a free-standing (111) slab of polar orthorhombic (Pca21) HfO2 with 5 cation layers (c as the polar axis, 4 O removed from each side per 45 Å² cell, 2 F added for every O removed) was studied in LDA on r2SCAN+rVV10 geometries (remark: not checked against measurements; includes the effect of the field from its faces' net charge), where its slab excess energy over the bulk crystal and isolated HF and H2O at 0 K, divided by the combined area of both faces equals -0.954 J/m², its E − E_ref (ref.: bulk monoclinic P21/c with isolated HF and H2O at 0 K) equals -219.0 meV per cation and its formation energy of the F-substituted slab from the clean slab and HF with loss of H2O, per O replaced by 2 F (negative if favourable) equals -1.839 eV.